{"formula": "SnGeSi2O8", "sg": "No. 1", "xc": "BLYP", "enthalpy of mixing ΔH_mix from the P21 end members GeSiO4 and SnSiO4 [meV atom⁻¹]": 4.048}